a-SiO2 with a surface OH coverage of 4.1 per nm², pentanenitrile adsorbed, lateral cell area: 1.45 nm²; r2SCAN+rVV10 (remark: one patch of a glass that a learned potential made; the slab has a lower form); d(N_ads–H_surf), shortest 1.78 Å; sum of the Bader net atomic charges over the adsorbed molecule 0.05 e
amorphous Si3N4 with 4.3 NH2 and 4.3 NH per nm², tetrakis(dimethylamido)titanium adsorbed, 1.16 nm² cell; r2SCAN+rVV10 (remark: one patch of a glass that a learned potential made; the slab has a lower form); d(N_ads–H_surf), shortest 2.11 Å; sum of the Bader net atomic charges over the adsorbed molecule 0.01 e